Simulation summary

* AsBa2O6Y (Fm-3m): DFT (r2SCAN) (remark: without LO-TO splitting) highest zone-center phonon 740 cm-1
* K3Ba3AsP2 (Imm2): r2SCAN+rVV10 (remark: without LO-TO splitting) highest zone-center phonon 197 cm-1
* S3SeZn2 (P2_1): DFT (r2SCAN) (remark: without LO-TO splitting) highest zone-center phonon 490 cm-1
* Cl3NO3Zn2 (C2): r2SCAN+rVV10 (remark: without LO-TO splitting) highest zone-center phonon 1470 cm-1